{"compound": "InAlS₃", "system": "P_S center (site 1 of 3) in a sheet, 1 in 24", "method": "GGA-PBEsol", "remark": "doubtful", "ionization potential [eV]": 6.40}
{"compound": "Ti₂Rh(001) slab", "space_group": "Cmcm, #63", "system": "10.9 Å film", "method": "GGA-PBEsol", "near-Fermi-level density of states (DOS, window half-width ≈ 0.2 eV) [states/eV per atom]": 1.127}
{"compound": "Sr₃VN₃", "space_group": "Cmcm, #63", "system": "Vac_V[0] center, 28-atom cell", "method": "r²SCAN", "mean radial displacement of the defect's first coordination shell (positive outward) [Å]": 0.466, "largest host-atom relaxation distance [Å]": 0.491}
{"compound": "VSiO₃(001) slab", "space_group": "C2/c, #15", "system": "7.4 Å film", "method": "GGA-PBEsol", "remark": "not the ground state", "maximum local spin moment [Bohr magnetons]": 1.952}
{"compound": "Ca3SnF2", "space_group": "Cmcm", "system": "neutral Sn vacancy, 24-atom cell, from the pure elements", "method": "GGA-PBEsol", "E_f [eV]": 3.73}
{"compound": "V₂RhPd₂(110) slab", "space_group": "I4/mmm, #139", "system": "7.6 Å film", "method": "DFT-LDA", "near-Fermi-level density of states (DOS, window half-width ≈ 0.2 eV) [states/eV per atom]": 1.228}
{"compound": "NbCoTe2", "space_group": "Cmce", "system": "sheet, 1 layer", "method": "GGA-PBEsol", "electron work function [eV]": 4.31}
{"compound": "Ti₂IrAl₃", "space_group": "P6₃/mmc, #194", "system": "Co_Ir center, 1 in 6", "method": "HISS", "near-Fermi-level density of states (DOS, window half-width ≈ 0.4 eV) [states/eV per atom]": 0.306, "DOS spin polarization near EF [%]": 10.03, "total spin moment per cell [Bohr magnetons]": 16.5, "maximum local spin moment [Bohr magnetons]": 1.718}
{"compound": "SnSi₂As₄", "space_group": "P4̄2m, #111", "system": "Bi_Sn center, 1 in 4", "method": "GGA-PBEsol", "near-Fermi-level density of states (DOS, window half-width ≈ 0.4 eV) [states/eV per atom]": 0.108}
{"compound": "Ga₁₆TaTe₁₅", "space_group": "P3m1, #156", "method": "SCAN", "near-Fermi-level density of states (DOS, window half-width ≈ 0.4 eV) [states/eV per atom]": 0.160}
{"compound": "ThOsSi3", "space_group": "I4mm", "system": "(100) surface, 12.6 Å film", "method": "MS-PBEl", "electron work function [eV]": 4.07}
{"compound": "Ti3Fe4Ga", "space_group": "P4/mmm", "system": "neutral Fe vacancy (8-fold site), 32-atom cell, from the pure elements", "method": "r²SCAN", "remark": "doubtful: it includes the strain energy of another functional's geometry", "E_f [eV]": 0.54}
{"compound": "Ti4GeC2Bi", "space_group": "P-6m2", "system": "neutral Ti-on-Bi antisite, 32-atom cell, from the pure elements", "method": "r²SCAN", "remark": "doubtful", "E_f [eV]": -0.54}
{"compound": "Sc₂Co₄MgZn", "space_group": "Amm2, #38", "method": "GGA-PBEsol", "B0 [GPa]": 135}
{"compound": "PdAu3Ag5Sn3", "space_group": "P3m1", "system": "Cu substituting for Pd, 1 in 4", "method": "r²SCAN", "cell parameter a [Å]": 3.113, "c-axis lattice parameter [Å]": 27.48, "⟨dNN⟩ (dopant site, 12-fold coordination) [Å]": 2.921, "change in cell volume per atom [%]": -0.329}
{"compound": "Zr₂VAuN", "space_group": "P4/mmm, #123", "method": "PBEsol+DMFT", "max. long-lived d moment (PM state) [Bohr magnetons]": 0.740, "largest instantaneous d-shell moment m_inst [Bohr magnetons]": 1.961}
{"compound": "Sr₂AgAl(010) slab", "space_group": "P2₁/m, #11", "system": "9.3 Å film", "method": "GGA-PBEsol", "electron work function [eV]": 2.87}
{"compound": "ZrCuGa(110) slab", "space_group": "F4̄3m, #216", "system": "6.3 Å film", "method": "r²SCAN", "near-Fermi-level density of states (DOS, window half-width ≈ 0.2 eV) [states/eV per atom]": 0.760}
{"compound": "Pd₅CuGa₆(010) slab", "space_group": "Cmmm, #65", "system": "13.0 Å film", "method": "r²SCAN", "⟨dNN⟩ [Å]": 2.600, "extent of the slab's atomic coordinates along the surface normal [Å]": 11.15, "minimum interatomic distance [Å]": 2.557}
{"compound": "ordered In₀.₆Al₀.₄P(100) slab", "space_group": "C2/m, #12", "system": "16.2 Å film", "method": "GGA-PBEsol", "remark": "doubtful", "near-Fermi-level density of states (DOS, window half-width ≈ 0.2 eV) [states/eV per atom]": 0.298}
{"compound": "TaCo₈(101) slab", "space_group": "I4/mmm, #139", "system": "9.6 Å film", "method": "r2SCAN+rVV10", "near-Fermi-level density of states (DOS, window half-width ≈ 0.2 eV) [states/eV per atom]": 0.787, "DOS spin polarization near EF [%]": -66.20, "maximum local spin moment [Bohr magnetons]": 1.972}
{"compound": "ordered HfTe₀.₂₅Se₀.₇₅", "space_group": "C2, #5", "method": "optB88-vdW", "remark": "doubtful: it includes the strain energy of another functional's geometry", "formation energy [eV/atom]": -0.95}
{"compound": "Sc3Si5", "space_group": "P-62m", "method": "r²SCAN", "cell parameter a [Å]": 6.305, "c-axis lattice parameter [Å]": 3.891, "calculated density [g/cm3]": 3.413, "⟨dNN⟩ [Å]": 2.547, "average nearest-neighbor distance around Si (CN = 2) [Å]": 2.396}
{"compound": "MnFe₂Ga₃", "space_group": "Cmmm, #65", "system": "Zn_Fe center, 1 in 12", "method": "r²SCAN", "near-Fermi-level density of states (DOS, window half-width ≈ 0.4 eV) [states/eV per atom]": 0.368, "DOS spin polarization near EF [%]": 2.44, "total spin moment per cell [Bohr magnetons]": 2.756, "maximum local spin moment [Bohr magnetons]": 3.372}
{"compound": "Cr2SnSi3", "space_group": "C2", "method": "AM05", "remark": "doubtful: it includes the strain energy of another functional's geometry", "formation energy [eV/atom]": -0.07}
{"compound": "Sc₄IrCo₂", "space_group": "R3̄m, #166", "system": "V_Co[0] center, 28-atom cell, from the pure elements", "method": "TM", "remark": "doubtful: it includes the strain energy of another functional's geometry", "E_f [eV]": 0.84}
{"compound": "BaIr₂BAs", "space_group": "I4mm, #107", "method": "r2SCAN-L", "remark": "doubtful: it includes the strain energy of another functional's geometry", "formation energy [eV/atom]": -0.62}
{"compound": "A15 V₃Al", "method": "HSE", "calculated band gap [eV]": 0.00, "experimental value": "band gap 0 eV (A15, a metal, no gap)"}
{"compound": "LaPtPdIn", "space_group": "R3m, #160", "method": "PET-OMat-S (machine-learned potential)", "V/N [Å^3/atom]": 22.6}
{"compound": "Ir₃CoSi₂(110) slab", "space_group": "Pmc2₁, #26", "system": "6.9 Å film", "method": "GGA-PBEsol", "⟨dNN⟩ [Å]": 2.355, "extent of the slab's atomic coordinates along the surface normal [Å]": 5.685, "minimum interatomic distance [Å]": 2.310}
{"compound": "Ga₅P₂AsSb₂(100) slab", "space_group": "Imm2, #44", "system": "8.1 Å film", "method": "GGA-PBEsol", "electron affinity (EA) [eV]": 4.13}
{"compound": "AuAg₂SiSe₄", "space_group": "I4̄2m, #121", "method": "GGA-PBEsol", "near-Fermi-level density of states (DOS, window half-width ≈ 0.2 eV) [states/eV per atom]": 0.646, "arithmetic mean of the Voigt and Reuss shear moduli [GPa]": 13.90, "polycrystalline Young's modulus (Hill) [GPa]": 38.92, "elastic tensor component C11 [GPa]": 75.24, "elastic tensor component C12 [GPa]": 61.28, "elastic tensor component C13 [GPa]": 58.60}